Q: What does rev-vdW-DF2 give for a vacancy of S beside a vacancy of S in free-standing monolayer PdS2 (pentagonal) (remark: not checked against measurements)?
A: The formation energy when neutral (from α-S) is 4.18 eV, the formation energy when neutral (S-rich) is 4.18 eV and the formation energy when neutral (Pd-rich) is 3.60 eV.